Simulation summary

r2SCAN meta-GGA predicts that Li3Mg4Ni (space group P4/mmm) has a ΔH_f of -0.05 eV/atom.
r2SCAN meta-GGA predicts that ScHfPd6 (space group P63/mmc) has a ΔH_f of -0.88 eV/atom.
HSE06 hybrid DFT predicts that GeMoO4 (space group C2/m) has a ΔH_f of -1.79 eV/atom.
HSE06 hybrid DFT predicts that CsMoO2F3 (space group Imma) has a ΔH_f of -2.55 eV/atom.
HSE06 hybrid DFT gives WMo2O6 (space group P21/c) a ΔH_f of -1.90 eV/atom.
r2SCAN+rVV10 gives Ir2SnSb (space group P-6m2) a ΔH_f of -0.26 eV/atom.
r2SCAN meta-GGA gives CaZnBi2 (space group P4/nmm) a ΔH_f of -0.46 eV/atom.
Experimentally, ZnCO3 (R-3c) has a formation enthalpy of -812.78 kJ/mol (298.15 K). rev-vdW-DF2 gives calcite-type ZnCO3 a ΔH_f of -1.52 eV/atom.
r2SCAN+rVV10 gives Na3Sr2Cl7 (space group Cm) (no spin) a ΔH_f of -2.52 eV/atom.
r2SCAN+rVV10 gives RbAgHfSe3 (space group P21/m) a ΔH_f of -1.25 eV/atom.
HSE06 hybrid DFT predicts that K2SrTa2O7 (space group I4/mmm) has a ΔH_f of -2.83 eV/atom.
r2SCAN meta-GGA predicts that Sc2InAl2 (space group Cmmm) has a ΔH_f of -0.52 eV/atom.
r2SCAN meta-GGA predicts that Sr2Pd3As3 (space group Immm) has a ΔH_f of -0.95 eV/atom.
r2SCAN meta-GGA gives Bi12ScO20 (space group I23) a ΔH_f of -1.42 eV/atom.
rev-vdW-DF2 predicts that Sr3Ir (space group Cmcm) has a ΔH_f of -0.20 eV/atom.
When Ni3Sn (LT, P63/mmc) is measured, the formation enthalpy is -99.6 kJ/mol (298 K, nominal composition Ni0.74Sn0.26, tin solution calorimetry). r2SCAN meta-GGA predicts that Ni3Sn (space group Fm-3m) has a ΔH_f of -0.08 eV/atom.
HSE06+D3 predicts that 1T-PtSe2 (space group P-3m1) has a ΔH_f of -0.46 eV/atom.
r2SCANh predicts that AlTa2O6 (space group Cmmm) has a ΔH_f of -3.08 eV/atom.
In the lab, TiB2 (P6/mmm) shows a formation enthalpy of -71 kcal/mol, or -1.03 eV/atom (C32, hexagonal). r2SCAN meta-GGA predicts that AlB2-type TiB2 (space group P6/mmm) has a ΔH_f of -1.12 eV/atom.
r2SCAN meta-GGA predicts that PrVO4 (space group I41/a) has a ΔH_f of -3.22 eV/atom.
r2SCAN+rVV10 gives Cu2MgSnSe4 (space group I-42m) a ΔH_f of -0.60 eV/atom.
r2SCAN meta-GGA gives CaGeN2 (space group I-42d) a ΔH_f of -0.76 eV/atom.
r2SCAN meta-GGA predicts that ZrNiIn (space group Pmma) has a ΔH_f of -0.50 eV/atom.
r2SCAN meta-GGA predicts that Zr3Al2O (space group P4/mbm) has a ΔH_f of -1.15 eV/atom.
r2SCAN+rVV10 gives BaCaCl4 (space group I41/a) a ΔH_f of -2.87 eV/atom.
r2SCANh predicts that Cs2Se3 (space group Cmc21) has a ΔH_f of -1.01 eV/atom.
optB86b-vdW gives GeTe2 (space group R-3m) a ΔH_f of 0.04 eV/atom.
DFT (PBEsol) gives SrCoGa4 (space group Pmma) a ΔH_f of -0.41 eV/atom.
r2SCAN meta-GGA gives vacancy-ordered double perovskite Cs2TeCl6 a ΔH_f of -1.53 eV/atom.
r2SCAN meta-GGA predicts that LaRh2P2 (space group P4/nmm) has a ΔH_f of -1.23 eV/atom.
r2SCAN meta-GGA predicts that NiTeO4 (space group P2/c) has a ΔH_f of -1.11 eV/atom.
r2SCAN+rVV10 predicts that Ba2PbCeO6 (space group R-3) has a ΔH_f of -2.76 eV/atom.